| crystal | symmetry | case | functional | remark | result |
|---|---|---|---|---|---|
| TiC | Fm-3m, cubic | W diffusion by exchange with a vacancy, substitutional on the Ti site, paired with V_Ti | optB86b-vdW on r2SCAN geometries | not checked against measurements; a lower, disordered structure isn't counted | solute-vacancy binding energy (positive if they attract) -0.14 eV |
| 12.5% Ce-substituted monoclinic ZrO2, P21/c, with dopant layers occupying successive neighbouring cation planes perpendicular to c of the polar phase | - | fully relaxed Zr28Ce4O64 supercell | HSE06 | not checked against measurements | shortest edge of the pseudocubic cell 5.202 Å; middle edge of the pseudocubic cell 5.229 Å; longest edge of the pseudocubic cell 5.381 Å |